compound; symmetry; system; method; mean distance to the nearest neighbour [Å]; mean distance from the Cr site to its 3 nearest neighbours [Å]
TiCrC; R3m; on the lattice of TiMoC; GGA-PBE; 2.054; 2.003